Within r2SCAN+rVV10, RbB2F7 (Imm2) is found to have a density of 2.47 g/cm³, an energy above competing phases of 38 meV/atom and a cohesive energy of 5.10 eV/atom.
CsCo2As2 (I4/mmm, tetragonal) was studied in r2SCAN, where its spin polarisation of the current, negative for the minority spin equals 0.0 %.
CuZr3Te6 (P31m, trigonal) was studied in r2SCAN, where its density equals 6.36 g/cm³, its energy above competing phases equals 47 meV/atom, its cohesive energy equals 4.37 eV/atom and its states at Fermi level equals 0.32 per eV per atom.
PaTcBN (P4/nmm, tetragonal) was studied in r2SCAN, where its volume equals 13.0 Å³ per atom.